Calculated properties

Formula  Space group  Case  Method  Mean atomic volume [Å3/atom]
InLiO  P4/mmm, tetragonal  biaxial ε∥ = +0.5%, (001) plane  DFT-PBEsol  13